Simulation summary

HSE06 gives a (001)-oriented film of Au2Ni4Si7 (approximately 8 Å thick, with Pd on the outermost Ni sites) a density of states within about 0.2 eV of the Fermi level of 0.291 states/eV per atom.

HSE12s predicts that a (010)-oriented monoclinic BiRuSb surface (#14) (6.8 Å thick) has a calculated smallest direct gap of 0.243 eV.

PBEsol gives the (100) surface of Fe2Ge (I4/mmm) (7.6 Å film) a net magnetic moment of 1.53 μB per atom.

r2SCAN gives a neutral indium monovacancy (site 3 of 4) in orthorhombic As5Ga2In4P (#25) (24-atom supercell) a mean outward shift of the defect site's first shell of neighbours of -0.181 Å and a largest shift of a host atom of 0.239 Å.

HSE06 gives a manganese dopant on a zinc site (site 1 of 2) in orthorhombic CdMg2O5Zn2 (#44) (1 in every 10 substituted) a lattice constant a of 3.302 Å, a lattice constant b of 3.307 Å, a lattice constant c of 23.31 Å, a mean distance from the doped site to its 4 nearest neighbours of 2.051 Å and a change in volume per atom of 0.474 %.

r2SCAN gives Ge substituting for As (site 4 of 6) in InAl4BAs6 (P3m1) (1 in 24) a lattice constant a of 3.966 Å, a lattice constant c of 19.64 Å, a mean distance from the doped site to its 4 nearest neighbours of 2.438 Å and a change in volume per atom of -0.125 %.

PBEsol gives a palladium dopant on a platinum site in orthorhombic Co2Hf5Pt (#69) (1 in every 4 substituted) a density of states within about 0.4 eV of the Fermi level of 1.059 states/eV per atom.

HSE06 gives a neutral tungsten monovacancy (next to 4 S and 2 Te) in a sheet of NbS5TeW2 (27-atom supercell) (remark: doubtful) a work function of 5.34 eV.

LDA gives Ti5VPb2O (Cm) a density of states within about 0.4 eV of the Fermi level of 0.952 states/eV per atom.

HSE06 predicts that a bismuth dopant on a niobium site in cubic N4NbTi3 (#221) (1 in every 4 substituted) has a density of states within about 0.4 eV of the Fermi level of 0.290 states/eV per atom.

HSE06 predicts that monoclinic AlAs8BGa6 (#6) has a calculated widest gap near the Fermi level of 0.995 eV and a calculated gap between filled and empty levels of 0.995 eV.

LAK predicts that a neutral carbon monovacancy (next to 3 Hf and 3 Nb) in trigonal C3Hf2Nb (#164) (24-atom supercell) has a density of states within about 0.4 eV of the Fermi level of 0.234 states/eV per atom.

LDA predicts that neutral oxygen at an interstitial site in monoclinic Hf2In3Ti4 (#12) (27-atom supercell) has a density of states within about 0.4 eV of the Fermi level of 0.961 states/eV per atom.

PBEsol predicts that orthorhombic CrMnO8Sb2 (#65) (remark: not the ground state) has a volume of 10.9 Å³ per atom.

LDA predicts that a (100)-oriented monoclinic AuHf2Pt surface (#11) (10.2 Å thick) has a work function of 3.70 eV.

r2SCAN+rVV10 predicts that a neutral thallium-on-potassium antisite in orthorhombic Cl3K2Tl (#71) (30-atom cell, chemical potentials of the pure elements) has a formation energy of 2.22 eV.

PBEsol gives orthorhombic Ba2CaO6Pd3 (#69) a calculated widest gap near the Fermi level of 1.386 eV and a calculated gap between filled and empty levels of 1.386 eV.

r2SCAN+D3(BJ)+SOC predicts that orthorhombic AlCu10GaHg4 (#65) (remark: doubtful: it includes the strain energy of another functional's geometry) has an energy of mixing from Cu5Hg2Al and Cu5Hg2Ga in the I4/mmm structure of 0.235 meV/atom.

r2SCAN+rVV10 gives a germanium dopant on a bismuth site in tetragonal BiLaO2Te (#107) (1 in every 5 substituted) a substitution energy of 1.16 eV.

TM predicts that Tl substituting for Cd in MgCdHg2Se4 (I-42m) (1 in 4) (remark: doubtful: it includes the strain energy of another functional's geometry) has a substitution energy of 1.13 eV.

SevenNet-0+D3(BJ) (machine-learned potential) gives tetragonal Cd5S4Se (#82) a formation energy of -0.65 eV per atom.

r2SCAN+rVV10 predicts that orthorhombic Ge2PbSr2 (#65) has a density of states within about 0.4 eV of the Fermi level of 0.350 states/eV per atom.

PBEsol gives a niobium dopant on a vanadium site in tetragonal Co9TiV2 (#123) (1 in every 8 substituted) a density of states within about 0.4 eV of the Fermi level of 1.136 states/eV per atom.

PET-MAD-S 1.6 (machine-learned potential) gives TiTa4W5 (P4/mmm) a lowest optical phonon at the zone centre (negative if imaginary) of 37.17 cm⁻¹.